Crystal  Case  Functional  Remark  Result
β-Si3N4(0001) with 6.0 OH and 6.0 NH per nm²  band of the bend of NH bonded to two Si (the higher in wavenumber of 2 such; one mode per cell) at the reacting site before the step O-H* + SiMe3(NMe2) → O-SiMe3* + HNMe2, 1.5 nm² cell  PBEsol  not checked against measurements; rough, from few k-points  infrared intensity (per cell, summed over both in-plane directions) 180 km/mol
a free-standing (101) film of 8 cation layers cut from polar orthorhombic (Pca21) Hf0.5Zr0.5O2  polar axis c, Hf and Zr in alternate planes, 1×2 cell, with 3 × (F⁻ added on the positive face and O replaced by F on the negative face) per 74 Å² cell  one-shot HSE06 on r2SCAN+rVV10 orbitals and geometries  not checked against measurements; includes the effect of the field from its faces' net charge; the bare film is only metastable  energy change from the bare film (per pair of charges put on the faces, taking up HF and giving off H2O, negative if favorable) -3.119 eV
zincite (ZnO)  pair made of the lithium interstitial and substitutional nitrogen on the oxygen site, charge-state-specific ground-state geometry  HSE06  not checked against measurements  lowest principal value of the elastic dipole (positive if it expands the crystal) (charge 0) 4.8 eV; middle principal value of the elastic dipole (positive if it expands the crystal) (charge 0) 5.0 eV; highest principal value of the elastic dipole (positive if it expands the crystal) (charge 0) 5.9 eV
MoO₂Cl₂* → MoO₂Cl* + Cl* over Si-terminated Mo₃Si(110) in the presence of 3.7 N(CH₃)₂ per nm²  supercell area of 1.35 nm²  RPBE//rev-vdW-DF2  the layer rearranges into a higher form than its reference, and a lower one may exist; the search may have missed a lower arrangement of the layer; the reactant is unbound in this method, so this means little  activation barrier from the adsorbed reactant 0.60 eV